First-principles data

Formula	Case	Method	Remark	Result
cyclo[CH2CH2CHCHCH2CHCHCH](ads) + O(ads) → cyclo[CCH2CH2CHCHCHCH2CH](ads) + OH(ads) on Ir(100)	-	harmonic transition-state theory on RPBE//rev-vdW-DF2	-	base-10 logarithm of the per-site forward rate constant in s⁻¹ at 200 °C and unit coverages 5.9; base-10 logarithm of the per-site forward rate constant in s⁻¹ at 300 °C and unit coverages 7.1; base-10 logarithm of the per-site forward rate constant in s⁻¹ at 400 °C and unit coverages 7.9; log10 k_b (s⁻¹ per site, unit coverages) at 300 °C 5.6
surface reaction HCOOH(ads) → CHOH(ads) + O(ads) on Ru(10-15) precovered with 1.8 ethylcyclopentadienyl groups per nm²	1.69 nm² cell	harmonic transition-state theory on optB88-vdW//rev-vdW-DF2	the same calculation in rev-vdW-DF2 missed its lab check on clean surfaces' barriers; an adsorbed state may be short-lived	log10 of the forward rate constant in s⁻¹ at 200 °C 4.5; log10 of the forward rate constant in s⁻¹ at 300 °C 5.9; log10 of the forward rate constant in s⁻¹ at 400 °C 6.9
the reaction RhCl(PF3)2* → Rh(PF3)2* + Cl* on Rh(111) precovered with 11.4 Al per nm²	1.57 nm² cell	harmonic transition-state theory on r2SCAN+rVV10//rev-vdW-DF2	the same calculation in rev-vdW-DF2 missed its lab check on clean surfaces' barriers; the surface itself rearranges; the layer rearranges into a lower form than its reference; an adsorbed state may be short-lived; it may split as it lands; counts from the reactant's rearranged layer; the top may be too high, as its layer is in a higher form than the reactant's; the search may have missed a lower arrangement of the layer; the slab's lower magnetic state isn't used; may be too fast, as any rise to the separated fragments isn't counted	log10 of the forward rate constant in s⁻¹ at 200 °C 11.6; log10 of the forward rate constant in s⁻¹ at 300 °C 11.7; log10 of the forward rate constant in s⁻¹ at 400 °C 11.9
the reaction Mo(CH2CHCH2)Cp(CO)2* → MoCp(CO)2* + CH2CHCH2* on Mo(110) precovered with 11.4 O per nm²	1.75 nm² cell	harmonic transition-state theory on optB88-vdW//rev-vdW-DF2	the same calculation in rev-vdW-DF2 missed its lab check on clean surfaces' barriers; the layer rearranges into a higher form than its reference, and a lower one may exist; the layer has a lower arrangement that the search missed; may be too fast, as any rise to the separated fragments isn't counted	log10 of the forward rate constant in s⁻¹ at 200 °C 8.9; log10 of the forward rate constant in s⁻¹ at 300 °C 9.5; log10 of the forward rate constant in s⁻¹ at 400 °C 9.9
elementary step Al(CH3)F2* → AlF2* + CH3* on RuAl(110) with mixed Al/Ru termination	-	harmonic transition-state theory on rev-vdW-DF2	this method missed its lab check on barriers	log10 of the forward rate constant in s⁻¹ at 200 °C 12.5; log10 of the forward rate constant in s⁻¹ at 300 °C 12.5; log10 of the forward rate constant in s⁻¹ at 400 °C 12.5; log10 k_b (s⁻¹ per site, unit coverages) at 300 °C 11.3; log10 of the reaction probability per gas-surface collision at 300 °C 0.0